Calculated properties

When V4Bi6SrO20 (No. 2) is calculated with r2SCAN (remark: without LO-TO splitting), the highest phonon wavenumber at q = 0 (without LO–TO splitting) is 873 cm^-1.

When Zn3Ba2F10 (No. 12) is calculated with r2SCAN (remark: has imaginary modes; without LO-TO splitting), the highest phonon wavenumber at q = 0 (without LO–TO splitting) is 499 cm^-1.